* intermetallic Co4NiAl3 (Cmmm): DFT (PBEsol) E_f -0.4 eV per atom
* zirconium titanium carbide ZrTi5C6 (P-3m1): MS-B86bl average DOS within approximately ±0.4 eV of the Fermi level 0.147 states/eV per atom
* Nb3Al2 (P4/mbm): r²SCAN+SOC (remark: doubtful: it includes the strain energy of another functional's geometry) E_f -0.3 eV per atom
* cadmium aluminum bismuth oxide Cd2AlBiO6 (R3), Ag_Cd (site 2 of 2), 1 in 8: r²SCAN+D3(BJ)-ATM ΔE_sub 3.3 eV